Simulation summary

Calculations on NaNi4(CO3)3(OH)3·3H2O (P63) with r2SCAN+U yield a largest site-resolved magnetic moment of 1.71 μB, a magnetization of 0.00 T and an energy advantage of parallel spin alignment over the best alternative arrangement of -9 meV per magnetic atom. With r2SCAN+rVV10, we obtain for V2In (I4/mmm) a largest site-resolved magnetic moment of 1.20 μB, a magnetization of 0.00 T, a magnitude of the spin polarization at the Fermi level of 0.00 % and an energy advantage of parallel spin alignment over the best alternative arrangement of -13 meV per magnetic atom.